DFT results

| compound | system | functional | mean density of states in a window of roughly ±0.2 eV centred on EF [states/eV per atom] |
|---|---|---|---|
| Rh3CuZn2 | thin film exposing the (010) face, ~13 Å slab cut parallel to {110} of the cubic parent structure, with Ag occupying the outermost Cu sites | GGA-PBEsol | 1.229 |